Computed values

DFT (r2SCAN) run on AlScB3 (Cmcm) finished: bulk elastic modulus = 189 GPa
DFT (r2SCAN) run on Zn4Pd5Sc (P4/mmm) finished: bulk elastic modulus = 148 GPa
r2SCAN+rVV10 run on MnMg5Sb4 (P3m1) finished: bulk elastic modulus = 48 GPa
DFT (r2SCAN) run on GaPt6Ba2P (R-3m) finished: bulk elastic modulus = 121 GPa
DFT (r2SCAN) run on Sc6O (P-31m) finished: bulk elastic modulus = 73 GPa
DFT (r2SCAN) run on AlGaPt2Sr (I-4m2) finished: bulk elastic modulus = 100 GPa
DFT (r2SCAN) run on Ru3W (Imm2) finished: bulk elastic modulus = 332 GPa
r2SCAN+rVV10 run on C14H20O4 (P-1) finished: bulk elastic modulus = 17 GPa
r2SCAN+rVV10 run on Sc4Bi2SbSe (P2/m) finished: bulk elastic modulus = 72 GPa
r2SCAN+rVV10 run on Cd4HgSe5 (P3m1) finished: bulk elastic modulus = 54 GPa
DFT (r2SCAN) run on Ca8AgSn2 (C2/m) finished: bulk elastic modulus = 27 GPa
DFT (r2SCAN) run on Ga5FeZr (P4/mmm) finished: bulk elastic modulus = 106 GPa
DFT (r2SCAN) run on Zn2Ag2Sc (Cm) finished: bulk elastic modulus = 97 GPa
DFT (r2SCAN) run on InZnPd4Sc2 (R-3m) finished: bulk elastic modulus = 133 GPa
r2SCAN+rVV10 run on Mo3WSe4S4 (P-6m2) finished: bulk elastic modulus = 55 GPa
DFT (r2SCAN) run on La3ZrIn12 (P4/mmm) finished: bulk elastic modulus = 59 GPa
DFT (r2SCAN) run on Pd9CaBa2 (R-3m) finished: bulk elastic modulus = 98 GPa
DFT (r2SCAN) run on Cu4RhY (Cmmm) finished: bulk elastic modulus = 141 GPa
DFT (r2SCAN) run on Al6TaTi (P4/mmm) finished: bulk elastic modulus = 129 GPa
DFT (r2SCAN) run on Zr5Sc3N8 (R-3m) finished: bulk elastic modulus = 244 GPa
DFT (r2SCAN) run on Cu3GeSe4 (I-42m) finished: bulk elastic modulus = 72 GPa
r2SCAN+rVV10 run on In4CdSb4S (R3m) finished: bulk elastic modulus = 47 GPa
DFT (r2SCAN) run on Sc5AuZn4 (P4/mmm) finished: bulk elastic modulus = 88 GPa
DFT (r2SCAN) run on Os4LaB4 (P4_2/n) finished: bulk elastic modulus = 267 GPa